First-principles data

We ran rev-vdW-DF2 on an ordered monolayer of the amine C12H27N (R-NH2 → RNH2*, R = dodecyl) on bare RuAl(110) (3.99 molecules per nm², 1 per cell) (remark: this kind of calculation missed its lab check; r2SCAN+rVV10's magnetism here may be an artefact) and found that its monolayer thickness d between the uppermost atoms of the uncoated substrate and of the molecules, neglecting H is 12.3 Å.
We ran rev-vdW-DF2 on CO adsorbed on Si-terminated ZrSi2(021) (c < a < b) (remark: this method missed its lab check) and found that its adsorption energy (negative values indicate binding) is -1.13 eV and its formation energy taking CH4(g), H2O(g) and H2(g) as reference states is 1.62 eV.
When Sn at the Hf position in hafnon (hafnium silicate) (N↑ − N↓ equivalent to 1 μB at q = -1 and 0 μB at q = -2) is calculated with HSE06 + one-dimensional multiphonon theory (remark: one charge is never the lowest (negative U); the repulsion is overstated; such values missed their lab check badly, and real capture can be far faster), the electron capture cross-section σ_n at 300 K via direct multiphonon emission, defect charge q = -1 before capture is 2.6e-21 cm², the electron capture cross-section σ_n at 150 K via direct multiphonon emission, defect charge q = -1 before capture is 8.5e-23 cm², the electron capture cross-section σ_n at 450 K via direct multiphonon emission, defect charge q = -1 before capture is 1.8e-20 cm², the direct multiphonon rate coefficient for electron capture at T = 300 K into the defect with initial charge q = -1 is 1.2e-14 cm³/s and the thermal activation energy of σ_n near 300 K, electron capture at q = -1 is 0.13 eV.
When the complex formed by H in an interstitial position and N at the O position in cubic yttrium oxide (charge +1, spin 1/2, about C1 symmetry, nucleus: N with 1 H at 1.04 Å and 4 Y at 2.40 to 2.60 Å, part of the defect and with the most spin) is calculated with HSE (remark: this charge is never the stable one), the isotropic ¹⁴N hfcc is 20.3 MHz, the ¹⁴N dipolar HFCC A_dip (A∥ = A_iso + 2A_dip) is 36.6 MHz, the spin density integrated over the atom's Voronoi cell is 0.734 electrons, the site-projected net spin of s character (PAW sphere) is 0.017 electrons and the site-projected net spin of p character (PAW sphere) is 0.506 electrons.
We ran r2SCAN+rVV10 on an O atom (bonded to 2 O) of intact adsorbed O3 on bare (10-10) face of beta-Si3N4 (adsorbed at an areal density of 0.76/nm²) (remark: a bond of the surface opens) and found that its bonded O–O distance is 1.47 Å and its height h above the top non-H atom of the adsorbate-free slab is 2.1 Å.
When MoO2I2* → MoOI2* + O* on Mo(110) precovered with 5.3 I/nm² (periodic surface cell of 1.12 square nanometres) is calculated with RPBE//rev-vdW-DF2 (remark: the layer rearranges into a higher form than its reference, and a lower one may exist; the barrier may be too high, as the path starts above the reactants' lowest state), the barrier height from the adsorbed reactant to the transition state is 1.01 eV.
When a Zn atom (bonded to 4 O; 3.74 Å from the defect) at an O vacancy with one H 2.3 Å away (charge +1; as H on metal; the missing O was bonded to 1 In, 1 Ga and 1 Zn; the metals nearest to the vacant site are In at 2.1 Å, Zn at 2.4 Å, Ga at 3.3 Å, In at 3.5 Å and Zn at 3.7 Å) in low-density a-InGaZnO4 model with ρ = 5.24 g·cm⁻³ is calculated with LAK on r2SCAN geometries (remark: such values missed their lab check; a learned potential made the glass; includes a lasting rearrangement of the glass; the sign means little, as η is near 1), the nuclear quadrupole coupling constant C_Q of ⁶⁷Zn is 18.2 MHz.
We ran r2SCAN+rVV10//rev-vdW-DF2 on the reaction Ni(Me-amd)2(g) + 2 HCHO(g) → Ni(s) + 2 C2H2(g) + 4 HCN(g) + 2 CO(g) + 7 H2(g) (Me-amd: N,N'-dimethylacetamidinate) (remark: this method missed its lab check, putting depositions too far uphill) and found that its electronic reaction energy ΔE_r is 13.39 eV, its Gibbs free energy of reaction at 200 °C and 1 bar partial pressure of each gas is 3.59 eV, its Gibbs free energy of reaction at 300 °C and 1 bar partial pressure of each gas is 1.93 eV and its Gibbs free energy of reaction at 400 °C and 1 bar partial pressure of each gas is 0.27 eV.
When an In atom (bonded to 5 O; to 6 O without the defect; 2.67 Å from the defect) at interstitial H (charge -1; as a hydroxyl; nearest metals Ga at 2.3 Å, Zn at 2.4 Å, In at 2.7 Å, Zn at 2.8 Å and In at 2.9 Å) in a-In–Ga–Zn–O with cation ratio In:Ga:Zn = 5:1:3 is calculated with r²SCAN (remark: such values missed their lab check, which had only other elements; a learned potential made the glass; it may ionize in a larger cell; metals trap two of the electrons, and in HSE06 such forms are almost never as stable as charge +1; includes a lasting rearrangement of the glass; the sign means little, as η is near 1), the ¹¹⁵In quadrupolar coupling constant C_Q is 192 MHz and the asymmetry η_Q of the quadrupole coupling tensor is 0.98.
We ran DD-PBE0 on r2SCAN geometries on interstitial Sb in amorphous AlN (q = +3, E_F = E_g/2 above the VBM, average of the lowest-energy sites of all cells) (remark: not checked against measurements; a learned potential made the glass) and found that its solution energy with a gas-phase Sb atom as reference is 1.61 eV.
We ran HSE on interstitial Pt in As2Se3 in C2/m (remark: a lower state may be missing; this method missed its lab check) and found that its maximum stable charge state is 2 e and its q_min (lowest stable charge state) is -2 e.
When Ga vacancy (V_Ga) near the heterojunction of pseudomorphic Al0.25Ga0.75N with GaN(0001) (1.0 Å inside Al0.25Ga0.75N, measured from interface 2 with the N-polar (000-1) face of GaN, bonded to 4 N) is calculated with HSE (remark: one site in one model; this method missed its lab check), the thermodynamic charge transition level ε(-1/-2) referenced to the Al0.25Ga0.75N valence band maximum is 1.97 eV, the trap level (-1/-2) below E_C of Al0.25Ga0.75N is 1.74 eV, the thermodynamic charge transition level ε(-2/-3) referenced to the GaN valence band maximum is 2.14 eV, the trap level (-2/-3) below E_C of GaN is 1.07 eV, the thermodynamic charge transition level ε(-2/-3) referenced to the Al0.25Ga0.75N valence band maximum is 2.36 eV and the trap level (-2/-3) below E_C of Al0.25Ga0.75N is 1.36 eV.